r2SCAN run on amorphous In-Ga mixed oxide with a molar In-to-Ga ratio of 1:5, Ga atom (with a share of the trapped electrons; neighbours O at 1.88, 1.97 and 1.99 Å; nearest metal Ga at 2.63 Å; 1.53 Å from the defect) at an O vacancy (charge 0; the missing O was bonded to 3 Ga; nearest metals Ga at 1.5 Å, Ga at 1.7 Å, Ga at 1.9 Å, Ga at 3.6 Å and Ga at 3.6 Å) (remark: such values missed their lab check; a learned potential made the glass) finished: quadrupole coupling C_Q of ⁷¹Ga = -25.0 MHz, field-gradient asymmetry η = 0.39
r2SCAN run on am-Ga₂O₃, Ga atom (bonded to 4 O; 3.03 Å from the defect) at an O vacancy (charge +2; the missing O was bonded to 3 Ga; nearest metals Ga at 2.4 Å, Ga at 2.7 Å, Ga at 2.8 Å, Ga at 3.0 Å and Ga at 3.0 Å) (remark: such values missed their lab check; a learned potential made the glass) finished: quadrupole coupling C_Q of ⁷¹Ga = 25.0 MHz, field-gradient asymmetry η = 0.79
LAK on r2SCAN geometries run on amorphous In-Ga oxide (In:Ga = 1:2), Ga atom (bonded to 4 O; 3.75 Å from the defect) at interstitial H (charge +1; as a hydroxyl; nearest metals Ga at 2.5 Å, In at 2.6 Å, Ga at 2.7 Å, Ga at 2.8 Å and In at 3.2 Å) (remark: such values missed their lab check; a learned potential made the glass) finished: quadrupole coupling C_Q of ⁷¹Ga = 12.3 MHz
r2SCAN run on amorphous Ga-Zn mixed oxide with a molar Ga-to-Zn ratio of 1:1, Ga atom (bonded to 4 O; 3.00 Å from the defect) at interstitial H (charge -1; as a hydroxyl; nearest metals Ga at 2.4 Å, Zn at 2.5 Å, Zn at 2.5 Å, Ga at 2.8 Å and Ga at 3.0 Å) (remark: such values missed their lab check; a learned potential made the glass; metals trap two of the electrons) finished: quadrupole coupling C_Q of ⁷¹Ga = -14.0 MHz, field-gradient asymmetry η = 0.85
r2SCAN run on amorphous Ga-Zn mixed oxide with a molar Ga-to-Zn ratio of 5:1, Ga atom (bonded to 4 O; to 5 O without the defect; 2.33 Å from the defect) at an O vacancy (charge +2; the missing O was bonded to 3 Ga; nearest metals Ga at 2.2 Å, Ga at 2.3 Å, Ga at 2.4 Å, Ga at 2.9 Å and Ga at 3.3 Å) (remark: such values missed their lab check; a learned potential made the glass) finished: quadrupole coupling C_Q of ⁷¹Ga = 12.3 MHz, field-gradient asymmetry η = 0.41